DFT results

r2SCAN gives Nb3Ni in Pm-3n (on the lattice of Nb3Pt) a calculated energy band gap of 0.00 eV.
r2SCAN gives Ni3RhSi8 in Pm-3m an E_f of -0.41 eV atom⁻¹.
PBEsol predicts that Sr2AgAuO4 in C2/m (-0.5% biaxial strain in the (100) plane) (remark: without LO-TO splitting) has a highest optical phonon frequency at Γ of 559 cm-1.
HSE06 gives YAgTe₂ in P3̄m1 (remark: without LO-TO splitting) a highest optical phonon frequency at Γ of 183 cm-1.
r2SCAN gives LiIO3 in P63 a calculated energy band gap of 4.26 eV. Experimentally, it has a band gap of 4.0 eV (298 K).
PBEsol predicts that KNaTl₂I₄ in P2/m has a transverse wave speed cT in a polycrystalline solid of 1.154 km/s and an elastic Debye temperature θD of 112.7 K.
r2SCAN gives LiLuNiSn in F4̄3m (under biaxial strain of +2% in the (001) plane, other dimensions fixed) a lowest optical phonon frequency at Γ (imaginary shown as negative) of 134.5 cm-1.
MACE-MPA-0 (machine-learned potential) predicts that TiTa₂NbC₂ in Pm has a lowest optical phonon frequency at Γ (imaginary shown as negative) of 108.9 cm-1.
r2SCAN+D3(BJ) gives NBrCl in P1̄ (remark: doubtful) a me* of 1.61 m0.
LDA predicts that Ta₂Nb₄C₃N₃ in P3m1 has a calculated energy band gap of 0.00 eV.
HSE12s gives Mn₃Pb in P6₃/mmc a mean density of states in a window of roughly ±0.2 eV centred on EF of 0.438 states/eV per atom, a spin polarization around the Fermi energy of -24.98 % and a largest local spin magnetic moment μ_spin of 4.679 μ_B.
HSE06 gives Ag₃Ga in Pm3̄m ((111) plane strained biaxially by -0.8%) an average volume per atom of 17.1 Å³/atom.
PET-OMat-S (machine-learned potential) gives Gd₂AsN in P4/mmm (remark: without LO-TO splitting) a highest optical phonon frequency at Γ of 225 cm-1.
HSE06 gives CrAg₃S₄ in P4̄3m (using the CrAg₃Se₄ cell parameters) a calculated energy band gap of 0.00 eV.
HSE06 predicts that CuPt₂Zn in I4̄m2 has an E_f of -0.36 eV atom⁻¹.
r2SCAN gives Cu₄Zn₂Sn₂Se₇S in P1 a lattice parameter along the a axis of 6.594 Å, a lattice constant b of 6.917 Å, a unit-cell parameter c of 7.954 Å, a density of 5.525 g/cm^3, an average nearest-neighbor distance of 2.394 Å and a shortest Zn nearest-neighbour distance of 2.371 Å.
PET-OMat-S (machine-learned potential) predicts that In₆AlN₇ in R3m has a bulk modulus K of 126 GPa.
DD-r2SCANH predicts that SrSWO₆ in P3 has a calculated energy band gap of 5.97 eV.
r2SCAN gives GaAl₂Sb₃ in P3m1 (external pressure of 6 GPa) (remark: without LO-TO splitting) a highest optical phonon frequency at Γ of 363 cm-1.
mBEEF gives Mg₂Cd₃ZnO₆ in C2 an enthalpy of mixing ΔH_mix from the P4̄m2 end members Mg₅ZnO₆ and Cd₅ZnO₆ of 8.233 meV per atom.
r2SCAN predicts that TlInSeI6 in I-4 (remark: without LO-TO splitting) has a highest optical phonon frequency at Γ of 172 cm-1.
WC predicts that Mg₂CoZnCu₂ in C2/m (remark: doubtful: it includes the strain energy of another functional's geometry) has an enthalpy of mixing ΔH_mix from the R3̄m end members Mg₂CoZn₃ and Mg₂CoCu₃ of -29.62 meV per atom.
r2SCAN predicts that Zr₂InC in R3m has a basal-plane ρλ of 16.38 10⁻¹⁶ Ω m² and a ρλ along the c-axis of 135.8 10⁻¹⁶ Ω m².
PBEsol predicts that Ga4GeSb2Te in I-42m has an average volume per atom of 27.4 Å³/atom.
PBEsol gives YSH in P6̄m2 (under biaxial strain of +1.6% in the (112̄0) plane, other dimensions fixed) an E_strained − E_unstrained of 5.379 meV per atom and an average in-plane stress (tensile positive) of 3.712 GPa.
LDA gives GaAl₄PAs₄ in Imm2 (external pressure of 3 GPa) an average volume per atom of 21.0 Å³/atom.
HSE06 gives GeS₂ in Pnnm a calculated energy band gap of 0.76 eV. In experiments on GeS2 (amorphous), the optical gap is 3.07 eV (298 K, Tauc gap).
r2SCAN gives Mg2Zn4S5Se in P3m1 an average volume per atom of 21.1 Å³/atom.
PBEsol predicts that CdPdAu6 in I4/mmm (at 4 GPa) (remark: doubtful) has a mean density of states in a window of roughly ±0.2 eV centred on EF of 0.301 states/eV per atom.
PBEsol gives GaAl₃As₃Sb in P3m1 (remark: without LO-TO splitting) a highest optical phonon frequency at Γ of 370 cm-1.
HSE06 gives CaRuRhAs₂ in I4̄m2 a calculated energy band gap of 0.00 eV.
HSE06 gives Ga₂AlAs₃ in I4̄m2 ((001) plane strained biaxially by -1%) (remark: doubtful: the k-mesh, or the interpolation on it, may be too coarse) a calculated min. direct gap of 1.891 eV.